DFT results

HgCrO4 in P21/c; HSE06 hybrid DFT; theoretical band gap 2.77 eV
ThSe2 in No. 225; r2SCAN meta-GGA; magnetic moment per atom 0.00 μ_B/atom
MoAlB3 in No. 63; r²SCAN, from the optical spectrum; conduction-electron plasma energy 3.41 eV
Pt4Ag4Cd in No. 139; r2SCAN meta-GGA; theoretical density 14.89 g/cm³; atomisation energy per atom 4.00 eV/atom; DOS(E_F) 0.412 per eV per atom